## Ba2Cu2O3 (space group #12)
PBEsol results
remark: doubtful
hole conductivity effective mass (directional harmonic mean): 3.713 m₀

## RbKNaTaSe4 (space group #82)
GW (G0W0@HSE06) results
theoretical E_gap: 4.09 eV

## Sc2B (space group #164)
HSE06+D3(BJ) results
ΔHf: -0.04 eV atom⁻¹

## RbBrF2 (space group #194), shear strain of +0.75% between the [0001] and [1-100] directions
r2SCAN results
total energy per atom referenced to zero strain: -0.007 meV/atom
shear component of the stress tensor: -0.010 GPa

## Ag3PdNi (space group P2/m)
HSE06 results
electronic density of states near the Fermi level (within about 0.4 eV): 0.253 states/eV per atom
highest spin magnetic moment among all atomic sites: 1.037 μB

## TlLiCd3O4 (space group #8)
r2SCAN results
softest optical mode frequency at q = 0 (negative if unstable): -26.90 cm-1
mean high-frequency relative permittivity: 5.715
isotropically averaged refractive index n(λ → ∞): 2.390

## LuAgSSe (space group R-3m), +1.5% biaxial strain in the (11-20) plane
PBEsol results
cell volume per atom: 21.8 Å^3/atom

## TiCoS2 (space group #162)
WC results
electronic density of states near the Fermi level (within about 0.4 eV): 0.927 states/eV per atom
spin polarization near EF: -2.06 %
highest spin magnetic moment among all atomic sites: 1.665 μB